Computed values

r2SCAN+rVV10 run on amorphous SiO2 with 1.4 free OH per nm², ligand transfer O* + NbF5 → O-NbF4* + F*, which hands F to a top Si atom (originally bonded to 4 O), 1.45 nm² slab cell (remark: not checked against measurements; a lower path may exist; one patch of a glass that a learned potential made; the site is in a strained three-membered ring; the surface is metastable, as it has a lower form) finished: intrinsic barrier from the adsorbed state = 1.14 eV, energy of the transition state relative to the isolated reactants = -0.09 eV, reverse activation energy = 1.52 eV, overall barrier height, max(Ej − Ei) for state j after state i = 1.14 eV
r2SCAN meta-GGA run on beta-gallium oxide (No. 12), substitutional molybdenum impurity at the gallium site, most stable geometry for each charge state (remark: its two charges lie on unlike sites or axes; not checked against measurements) finished: (3+/2+) level relative to the valence band maximum = 0.67 eV, pressure derivative of the (+3/+2) level position above the valence-band maximum = -20 meV/GPa, pressure coefficient of the (+3/+2) transition level relative to the conduction band, as depth below the CBM = 65 meV/GPa
r2SCAN meta-GGA run on theta-alumina (No. 12), hydrogen–vacancy defect pair (H_{i}–V_{O}), charge -1, at a 3-fold site of O, Cs symmetry, atom: the defect's H, with 2 Al as neighbours finished: Al-H-Al angle = 105 deg
harmonic transition-state theory on RPBE//rev-vdW-DF2 run on *CH2C(O)CHC(CH)O → *CH2C(O)CHC(C)O + *H over Rh(211) finished: log10 of the forward rate constant in s⁻¹ at 200 °C = 8.6, log10 of the forward rate constant in s⁻¹ at 300 °C = 9.4, log10 of the forward rate constant in s⁻¹ at 400 °C = 10.0, log10 kb (s⁻¹ per site, unit coverages) at 300 °C = 5.2
ωB97M-V/SMD//B3LYP-D4 run on intermediate state in Si-O bond cleavage by F⁻(aq) in SiO2 modeled as the cluster Si(OH)3-OSiH3, no further explicit waters, etchant at 1 mol/L, associative path; at this point: adduct finished: Si(central)–O(leaving) Wiberg index = 0.55, partial charge on the central Si from IAO population analysis = 1.90 e, IAO partial charge of the leaving oxygen atom = -1.05 e, Wiberg bond order (WBO) of the new silicon–fluorine bond = 0.45
r2SCAN meta-GGA run on Al (Fm-3m), Cd on Al's site at the top of the slip by 1/6[11-2] on (111) finished: distance between cadmium and its closest atom, for Cd on the site nearest the fault plane = 2.84 angstrom, nearest-neighbor distance of Cd far from the fault = 2.87 angstrom, ΔV_rel at a site remote from the fault plane = 7.0 Å3
r2SCAN (VASP) run on silicon carbide (No. 186), H interstitial at a 1SSF(3,1) on (0001), 4H structure, stacking in Zhdanov notation toward the Si-polar face, net charge +1, ΔE = E(site) − E(most stable bulk site on the polar fault's lower-energy side) (remark: not checked against measurements; a relaxation didn't converge; uncertain by about 0.005 eV from the potential step across the fault) finished: relative defect energy ΔE at a site neighbouring 1 C, 0.3 Å from the fault mid-plane on the cation-face side = 0.079 eV, relative defect energy ΔE at a site neighbouring 1 C, 0.5 Å from the fault mid-plane on the anion-face side = 0.057 eV, relative defect energy ΔE at a site neighbouring 1 C, 1.9 Å from the fault mid-plane on the cation-face side = 0.256 eV, relative defect energy ΔE at a site neighbouring 1 C, 2.3 Å from the fault mid-plane on the anion-face side = 0.004 eV, relative defect energy ΔE at a site neighbouring 1 C, 3.3 Å from the fault mid-plane on the cation-face side = 0.072 eV, relative defect energy ΔE at a site neighbouring 1 C, 4.3 Å from the fault mid-plane on the anion-face side = 0.017 eV
PBE0-D3(BJ)/SMD//B3LYP-D4 run on hydrolytic cleavage of the Ge-Ge bond of Ge(OH)3-GeH3 in liquid water (cluster model for Ge), 3 additional explicit water molecules, pure water, associative mechanism (remark: this method missed its lab check; in ωB97M-V/SMD it lies below a neighboring minimum, so is no barrier from that side) finished: relative Gibbs free energy of TS1 (Ge-O bond forming and 2 H transfers, 25 °C, separated reactants set to zero) = 77.2 kJ/mol
r2SCAN on r2SCAN+rVV10 geometries run on free-standing HfO2(111) (rhombohedral R3 parent phase, thickness of 8 cation layers), orientation given for a 5.1 × 5.1 × 5.1 Å bulk cell, uncapped, face labels follow the film's initial, as-cut polarization (remark: not checked against measurements; the film left that phase as it relaxed, and what it became depends on the search) finished: slab energy in excess of the bulk crystal divided by the total area of both surfaces = 0.862 J/m², energy difference E − Em (m: bulk monoclinic P21/c phase) = 351.7 meV per cation, vacuum level difference between the polar faces (positive minus negative) = -3.69 eV
HSE06 hybrid DFT run on interstitial H atom in a stack of amorphous Al2O3 between two W(110) electrodes, with 6.2 excess O atoms per nm², at a depth of 3.8 Å into the electrode from interface 1, 8.8×10¹³ cm⁻² (remark: one site in one model) finished: charge state of the H atom by Bader charge partitioning = -0.57 e
rev-vdW-DF2//r2SCAN+rVV10 run on otherwise hydrogen-terminated Si(001) 2x1 surface, reaction SiHCl3(g) → SiHCl2* + Cl* (dissociative adsorption; SiHCl2 goes to the Ge atom and Cl to the Si atom) at neighbouring atoms of two dimers in one row (bare Si and bare Ge), in-plane supercell area 2.36 nm² (remark: r2SCAN+rVV10 missed its lab check on barriers) finished: forward reaction barrier from the adsorbed state = 0.09 eV, apparent activation energy (TS relative to the separated reactants) = -0.33 eV, reverse activation energy = 1.95 eV, overall kinetic barrier (largest cumulative energy climb between any state and a later one) = 0.09 eV
ωB97X-D3(BJ) run on gaseous TiClBr⁻, quartet, anion of: bromochlorotitanium (remark: a ground state's spin is unsure; the ion may have a lower form) finished: R_Ti–Cl = 2.377 angstrom, R_Ti–Br = 2.536 angstrom, angle subtended at Ti by Br and Cl = 178 deg